crystal, symmetry, theory, result
tetragonal Hf4NbGa3 intermetallic, "I4/mcm, no. 140", r²SCAN, ρλ along the worst axis 26.2 ×10⁻¹⁶ Ω m²; charge-current spin polarization Pj 8 %
monoclinic V5Ga5Al2 intermetallic, "C2/m, no. 12", r²SCAN, ρλ along the worst axis 47.5 ×10⁻¹⁶ Ω m²
orthorhombic Sc4RhGa3 intermetallic, "Pmm2, no. 25", r²SCAN, ρλ along the worst axis 68.2 ×10⁻¹⁶ Ω m²
MgPd9Al2, P4/mmm, r²SCAN, ρλ along the worst axis 10.8 ×10⁻¹⁶ Ω m²
hexagonal Lu3PtAl3Si2 (lutetium platinum aluminum silicide), "P-62m, no. 189", r²SCAN, ρλ along the worst axis 24.8 ×10⁻¹⁶ Ω m²
tetragonal C2La, "I4/mmm, no. 139", r²SCAN, ρλ along the worst axis 14.7 ×10⁻¹⁶ Ω m²
tetragonal B2CEuNi2, "I4/mmm, no. 139", r²SCAN, ρλ along the worst axis 20.8 ×10⁻¹⁶ Ω m²
Y3SiS2, P-3m1, r²SCAN, ρλ along the worst axis 24.6 ×10⁻¹⁶ Ω m²
tetragonal Sr2CuRhO6 (strontium copper rhodium oxide), "I4/m, no. 87", r²SCAN, ρλ along the worst axis 51.0 ×10⁻¹⁶ Ω m²; charge-current spin polarization Pj -100 %
hexagonal Sc6PdSn2 intermetallic, "P-62m, no. 189", r²SCAN, ρλ along the worst axis 82.9 ×10⁻¹⁶ Ω m²; charge-current spin polarization Pj 21 %
Ti2Pt3Cu4, C2/m, r²SCAN, ρλ along the worst axis 28.5 ×10⁻¹⁶ Ω m²
Zr2MoGa, P4/mmm, r²SCAN, ρλ along the worst axis 19.0 ×10⁻¹⁶ Ω m²